| Formula | Theory | Remark | Formation energy w.r.t. CH$_{4}$(g) + H$_{2}$O(g) + H$_{2}$(g) [eV] |
|---|---|---|---|
| CH$_{2}$C(O)CO on Cu(111) | RPBE//rev-vdW-DF2 | the same calculation in rev-vdW-DF2 missed its lab check | 6.71 |
| CC(C)O on Mo(110) | r2SCAN+rVV10//rev-vdW-DF2 | the same calculation in rev-vdW-DF2 missed its lab check; some starts fell apart, so it may be short-lived | 3.90 |